Simulation summary

## gaseous GeMe3(OtBu), name: (tert-butoxy)trimethylgermane
binary-encounter-Bethe (BEB) theory on G0W0 levels//ωB97X-D3(BJ) results
remark: not checked against measurements
total electron-impact ionization cross section at 70 eV: 26.8 Å²
total electron-impact ionization cross section at 100 eV: 25.9 Å²
total electron-impact ionization cross section at 200 eV: 20.4 Å²
total electron-impact ionization cross section at 500 eV: 11.9 Å²
total electron-impact ionization cross section at 1000 eV: 7.16 Å²

## gaseous Pd(acac)2, name: bis(acetylacetonato)palladium
binary-encounter-Bethe (BEB) theory on G0W0 levels//ωB97X-D3(BJ) results
remark: not checked against measurements
total electron-impact ionization cross section at 70 eV: 38.6 Å²
total electron-impact ionization cross section at 100 eV: 38.2 Å²
total electron-impact ionization cross section at 200 eV: 31.3 Å²
total electron-impact ionization cross section at 500 eV: 18.8 Å²
total electron-impact ionization cross section at 1000 eV: 11.5 Å²

## gaseous Si2H4, name: disilene
binary-encounter-Bethe (BEB) theory on G0W0 levels//ωB97X-D3(BJ) results
remark: not checked against measurements
total electron-impact ionization cross section at 70 eV: 9.38 Å²
total electron-impact ionization cross section at 100 eV: 8.46 Å²
total electron-impact ionization cross section at 200 eV: 6.03 Å²
total electron-impact ionization cross section at 500 eV: 3.26 Å²
total electron-impact ionization cross section at 1000 eV: 1.91 Å²

## gaseous CrO, name: chromium monoxide
binary-encounter-Bethe (BEB) theory on G0W0 levels//ωB97X-D3(BJ) results
remark: not checked against measurements
total electron-impact ionization cross section at 70 eV: 6.13 Å²
total electron-impact ionization cross section at 100 eV: 6.17 Å²
total electron-impact ionization cross section at 200 eV: 5.30 Å²
total electron-impact ionization cross section at 500 eV: 3.37 Å²
total electron-impact ionization cross section at 1000 eV: 2.12 Å²

## gaseous TePhCl, name: chloro(phenyl)tellurium
binary-encounter-Bethe (BEB) theory on Hartree-Fock orbitals with an ωB97M-V threshold results
remark: not checked against measurements
total electron-impact ionization cross section at 70 eV: 20.4 Å²
total electron-impact ionization cross section at 100 eV: 19.4 Å²
total electron-impact ionization cross section at 200 eV: 15.0 Å²
total electron-impact ionization cross section at 500 eV: 8.59 Å²
total electron-impact ionization cross section at 1000 eV: 5.16 Å²

## gaseous Si(iBu)Cl2, name: dichloro(isobutyl)silicon
binary-encounter-Bethe (BEB) theory on G0W0 levels//ωB97X-D3(BJ) results
remark: not checked against measurements
total electron-impact ionization cross section at 70 eV: 21.6 Å²
total electron-impact ionization cross section at 100 eV: 20.7 Å²
total electron-impact ionization cross section at 200 eV: 16.0 Å²
total electron-impact ionization cross section at 500 eV: 9.14 Å²
total electron-impact ionization cross section at 1000 eV: 5.48 Å²

## gaseous Se(NEtMe)(OH), name: (ethylmethylamido)(hydroxo)selenium
binary-encounter-Bethe (BEB) theory on G0W0 levels//ωB97X-D3(BJ) results
remark: not checked against measurements
total electron-impact ionization cross section at 70 eV: 17.6 Å²
total electron-impact ionization cross section at 100 eV: 17.1 Å²
total electron-impact ionization cross section at 200 eV: 13.5 Å²
total electron-impact ionization cross section at 500 eV: 7.91 Å²
total electron-impact ionization cross section at 1000 eV: 4.79 Å²